DFT results

Task: estimate the r2SCAN meta-GGA result for the (100) surface of Ca2Ir2Ni (Immm) (4.3 Å film).
Answer: work function φ 3.14 eV

Task: estimate the WC result for a (110)-oriented surface of TiTe4 (P4/mcc) (13.7 Å thick film).
Answer: work function φ 4.26 eV

Q: What does r2SCAN+rVV10 give for a (100)-oriented surface of Y2RhNiAl (Imm2) (6.2 Å thick film)?
A: The work function φ is 3.43 eV.

Task: estimate the r2SCAN meta-GGA result for a (001)-oriented surface of AgInSn3 (C2/m) (11.6 Å thick film).
Answer: work function φ 4.10 eV

Task: estimate the WC result for a Ta-on-W substitution (next to 6 Se) in a sheet of W2Mo3S2Se8 (16.7% Ta doping).
Answer: work function φ 5.45 eV

Task: estimate the r2SCAN meta-GGA result for the (001) surface of Pd4Al (P213) (9.9 Å film).
Answer: work function φ 4.60 eV

Q: What does HSE06 hybrid DFT give for a (0001) film of RhPd (about 9 Å thick ({0001} on the underlying hexagonal axes))?
A: The work function φ is 5.16 eV.

Q: What does r2SCAN meta-GGA give for a (10-10)-oriented surface of Ga3Bi (P63/mmc) (11.4 Å thick film)?
A: The work function φ is 4.17 eV.